Simulation summary

We ran r2SCAN+rVV10 on amorphous Ti19La10Te71 oxide (remark: a learned potential made the glass) and found that its mass density is 5.310 g/cc, its tensile modulus is 49.2 GPa, its average cation coordination number is 4.64, its mean bond distance is 2.046 Å and its energy of formation ΔE$_f$ is -1.76 eV atom⁻¹.
We ran r2SCAN+rVV10 on melt-quenched amorphous HfO$_{0.839}$N$_{0.774}$ (remark: a learned potential made the glass) and found that its mass density is 10.15 g/cc, its tensile modulus is 173 GPa, its average cation coordination number is 6.01, its mean bond distance is 2.140 Å and its energy of formation ΔE$_f$ is -2.73 eV atom⁻¹.
We ran r2SCAN on melt-quenched amorphous Si$_{0.9}$B$_{0.1}$O$_{0.653}$N$_{0.865}$ (remark: a learned potential made the glass) and found that its low-frequency dielectric constant is 6.46.
We ran r2SCAN with HSE06's shift on melt-quenched amorphous 48.8ZnO·13.1In$_2$O$_3$·26.2SnO$_2$·11.9Al$_2$O$_3$ (remark: a learned potential made the glass) and found that its optical constant n at 633 nm is 1.985.
We ran r2SCAN+rVV10 on melt-quenched amorphous 83TiO$_2$·17Al$_2$O$_3$ (remark: a learned potential made the glass) and found that its mass density is 3.713 g/cc, its tensile modulus is 125 GPa, its average cation coordination number is 5.34, its mean bond distance is 1.908 Å and its energy of formation ΔE$_f$ is -3.26 eV atom⁻¹.
We ran r2SCAN with HSE06's shift on melt-quenched amorphous 73.7ZrO$_2$·21.1SiO$_2$·5.3Al$_2$O$_3$ (remark: a learned potential made the glass) and found that its calculated Tauc optical gap is 5.31 eV and its optical constant n at 633 nm is 2.012.
When amorphous Sn38Zn36In26 oxide is calculated with r2SCAN with HSE06's shift (remark: a learned potential made the glass), the optical constant n at 633 nm is 2.107.
We ran r2SCAN on amorphous Hf48Y20Al17La15 oxide (remark: a learned potential made the glass) and found that its low-frequency dielectric constant is 19.5.
We ran r2SCAN on melt-quenched amorphous Zr$_{0.63}$Hf$_{0.25}$Lu$_{0.12}$O$_{1.534}$N$_{0.271}$ (remark: a learned potential made the glass) and found that its low-frequency dielectric constant is 22.5.
We ran r2SCAN+rVV10 on melt-quenched amorphous (HfO$_2$)$_{0.62}$(SiO$_2$)$_{0.25}$(ZrO$_2$)$_{0.13}$ (remark: a learned potential made the glass) and found that its mass density is 6.903 g/cc, its tensile modulus is 120 GPa, its average cation coordination number is 5.73, its mean bond distance is 2.022 Å and its energy of formation ΔE$_f$ is -3.49 eV atom⁻¹.
We ran r2SCAN+rVV10 on amorphous Hf65Si18Nb17 oxide (remark: a learned potential made the glass) and found that its mass density is 7.338 g/cc, its tensile modulus is 127 GPa, its average cation coordination number is 5.88, its mean bond distance is 2.029 Å and its energy of formation ΔE$_f$ is -3.41 eV atom⁻¹.
We ran r2SCAN with HSE06's shift on amorphous Al57Mg33Lu10 oxide (remark: a learned potential made the glass) and found that its calculated Tauc optical gap is 5.12 eV and its optical constant n at 633 nm is 1.710.